Simulation summary

compound & space group & functional & result \\
\hline
Zn$_2$SrTl$_3$F$_9$ & No. 164 & r²SCAN & electron effective mass m* 0.51 mₑ \\
C$_3$F$_4$ & No. 60 & r²SCAN+rVV10 shifted to the HSE06 gap & optical absorption edge at 1 μm⁻¹ (direct transitions only) 7.64 eV; computed absorption onset relative to the band gap 0.99 eV; optical absorption edge at 10 μm⁻¹ (direct transitions only) 7.93 eV; optical absorption coefficient for vertical transitions at a wavelength of 589 nm 0.00 per μm; ideal PCE at 0.5 μm absorber thickness (direct transitions only) 0.0 % \\
CoOCl$_2$ & No. 71 & HSE06 & computed band gap E$_g$ 0.0 eV \\
Mn3Fe(PO4)4 & Pm & HSE06 & computed band gap E$_g$ 2.8 eV \\